Simulation summary

According to ωB97X-D3(BJ), gaseous SCl3⁻ (singlet, anion of: sulfur trichloride) has a shortest center-to-ligand S-Cl distance of 2.031 Å, a longest S–Cl distance from the central atom to a ligand of 2.321 Å, a narrowest Cl–S–Cl angle of 93 degrees and a θ_max(Cl–S–Cl) of 175 degrees.